DFT results

formula  symmetry  case  method  remark  result  experiment
baddeleyite (ZrO$_2$)  -  potassium atom occupying a zirconium lattice site (K$_{\mathrm{Zr}}$)  r2SCAN with HSE06 band edges + a polaron self-interaction correction  a charge may not be stable; the host's gap may be too narrow; the carriers probably lie mostly on the host's atoms  transition level above valence band (-2/-3) 1.71 eV; transition level below conduction band (-2/-3) 3.49 eV  -
Ge  -  substitutional mercury atom (Hg$_{\mathrm{Ge}}$), total spin moment of 1 μB in the -1 charge state and 0 μB in the -2 charge state  HISS  this method missed its lab check  transition level above valence band (-1/-2) 0.40 eV; transition level below conduction band (-1/-2) 0.66 eV  Ge (Fd-3m): defect level above the valence band 0.087 eV (for Hg, double acceptor, first level)
CuAu-ordered GaAlAs$_2$  P-4m2  zirconium atom occupying a gallium lattice site (Zr$_{\mathrm{Ga}}$), alloy with ordered site occupancies  DD-RSH-CAM  less sure for a partly filled d or f shell; this method missed its lab check  transition level above valence band (+1/0) 1.27 eV; transition level below conduction band (+1/0) 0.76 eV  -
2H-WSe$_2$  -  sodium atom occupying a tungsten lattice site (Na$_{\mathrm{W}}$)  G₀W₀@r2SCAN + r2SCAN+rVV10 relaxation energies  not converged with the cell's size; not checked against measurements  transition level above valence band (0/-1) 0.52 eV; transition level above valence band (-1/-2) 0.93 eV  -
alpha-Al2O3  R-3c  Be on Al's site, in its lowest form at each charge  r2SCAN meta-GGA  not checked against measurements  transition level above valence band (0/-1) 0.55 eV; pressure coefficient of the transition level's height above the valence band (0/-1) -3 meV/GPa; pressure coefficient of the transition level's depth below the conduction band (0/-1) 53 meV/GPa  -
S-for-Hf substitution in a freestanding 1T-phase HfS$_2$ monolayer  -  -  r2SCAN+rVV10 + spin-orbit coupling  such values missed their lab check  transition level above valence band (+2/0) -0.57 eV; transition level below conduction band (+2/0) 2.13 eV; transition level relative to the vacuum level (+2/0) -7.21 eV; transition level above valence band (0/-2) 1.50 eV; transition level below conduction band (0/-2) 0.07 eV; transition level relative to the vacuum level (0/-2) -5.14 eV  -
YAG (Y$_3$Al$_5$O$_{12}$)  -  molybdenum interstitial (Mo$_{\mathrm{i}}$)  DD-RSH-CAM  a lower state may be missing; less sure for a partly filled d or f shell; the host's gap may be too wide; this method missed its lab check  transition level above valence band (+5/+4) 2.30 eV; transition level below conduction band (+5/+4) 5.79 eV; transition level above valence band (+4/+3) 3.58 eV; transition level below conduction band (+4/+3) 4.51 eV; transition level above valence band (+3/+2) 5.27 eV; transition level below conduction band (+3/+2) 2.82 eV  -
wurtzite ZnO  P63mc  Er on Zn's site  DD-RSH-CAM + a hydrogenic model with r2SCAN's band mass  the host's gap may be too wide; this method missed its lab check; 4f levels left out  transition level above valence band (+1/0) 3.91 eV; transition level below conduction band (+1/0) 0.03 eV  -
Si_In point defect in suspended monolayer InSe  -  -  HSE06 hybrid DFT  a shallow level, mostly set by the cell's size; depends on the cell's size; such values missed their lab check  transition level above valence band (+1/0) 1.86 eV; transition level below conduction band (+1/0) 0.41 eV; transition level relative to the vacuum level (+1/0) -4.57 eV  -
gallium antimonide GaSb  -  iron atom occupying a gallium lattice site (Fe$_{\mathrm{Ga}}$)  DD-RSH-CAM  an unsure finite-size correction; spin-orbit coupling matters here, and is left out; may be too deep; less sure for a partly filled d or f shell; this method missed its lab check  transition level above valence band (0/-1) 0.02 eV; transition level below conduction band (0/-1) 1.00 eV  -
rutile MgF2  P42/mnm  interstitial P  HSE06 hybrid DFT  a lower state may be missing; the host's gap may be too narrow; this method missed its lab check  transition level above valence band (+3/+2) 3.99 eV; transition level below conduction band (+3/+2) 5.47 eV; transition level above valence band (+2/+1) 4.62 eV; transition level below conduction band (+2/+1) 4.85 eV; transition level above valence band (+1/0) 5.99 eV; transition level below conduction band (+1/0) 3.48 eV  -
2H-MoS$_2$  P6$_3$/mmc  gold atom occupying a molybdenum lattice site (Au$_{\mathrm{Mo}}$)  DD-RSH-CAM  spin-orbit coupling matters here, and is left out; less sure for a partly filled d or f shell; a charge may not be stable; a lower state may be missing  transition level above valence band (-1/-2) 1.27 eV; transition level below conduction band (-1/-2) 0.19 eV  -
monoclinic HfO$_2$  P2$_1$/c  potassium interstitial (K$_{\mathrm{i}}$)  DD-RSH-CAM  the carriers may be the host's own; a lower state may be missing; this method missed its lab check  transition level above valence band (+1/0) 6.04 eV; transition level below conduction band (+1/0) 0.74 eV  -
zircon-type HfSiO$_4$  -  oxygen vacancy (V$_{\mathrm{O}}$), total spin moment of 0 μB in the -2 charge state and 1 μB in the -3 charge state  HSE06 hybrid DFT  the spin is unsure  transition level above valence band (-2/-3) 6.69 eV; transition level below conduction band (-2/-3) 0.55 eV  -
vacancy of S beside a vacancy of S in free-standing monolayer PdS2 (pentagonal)  -  -  r2SCAN+rVV10 + spin-orbit coupling  such values missed their lab check  transition level above valence band (+1/0) -0.11 eV; transition level below conduction band (+1/0) 1.53 eV; transition level relative to the vacuum level (+1/0) -5.86 eV; transition level above valence band (0/-1) 1.25 eV; transition level below conduction band (0/-1) 0.16 eV; transition level relative to the vacuum level (0/-1) -4.49 eV  -
B-Ta$_2$O$_5$  -  vanadium atom occupying a tantalum lattice site  r2SCAN with HSE06 band edges  less sure for a partly filled d or f shell; the host's gap is unsure; this method missed its lab check  transition level above valence band (0/-1) 2.75 eV; transition level below conduction band (0/-1) 1.99 eV; transition level above valence band (-1/-2) 3.45 eV; transition level below conduction band (-1/-2) 1.29 eV; transition level above valence band (-2/-3) 4.25 eV; transition level below conduction band (-2/-3) 0.49 eV  -